Calculated properties

With r2SCAN+rVV10, we obtain for rock salt ZnO with Na on 25% of the cation sites and Al on 25% of the cation sites (stress-free, one quasi-random Zn24Na12Al12O48 cell) an average effective coordination number of O of 4.9 and a mean bond length around O of 2.054 Å.
With r2SCAN+rVV10, we obtain for Sc-substituted Pbca Hf₀.₇₅Zr₀.₂₅O₂ (antipolar orthorhombic), Sc/(all cations) = 6.25%, compensating O vacancy site fraction = 1.56% (stress-free, Hf₂₃Zr₇Sc₂O₆₃ SQS supercell, one configuration) an average effective coordination number of O of 3.4 and a mean bond length around O of 2.132 Å.